[r²SCAN+rVV10 with HSE06 band edges] Fm-3m HfO2(111)/P42/mnm TiO2(100) stack: VBM of HfO2 relative to TiO2 = -0.22 eV, CBM of HfO2 relative to TiO2 = 1.84 eV